PBEsol run on Cs2Na2Mg4SbAs3 (#107), biaxially strained by -3.6% in the (001) plane (remark: without LO-TO splitting) finished: top optical phonon = 353 cm⁻¹
MACE-MPA-0 (machine-learned potential) run on IrNi2InB (#123) finished: volume = 12.9 Å³ per atom
PBEsol run on Sn2GeSTe2 (#156), under 8 GPa finished: volume = 23.7 Å³ per atom
SevenNet-l3i5+D3(BJ) (machine-learned potential) run on PtN2O2 (#166), under 1 GPa finished: lowest optical phonon at the zone centre (negative if imaginary) = -124.0 cm⁻¹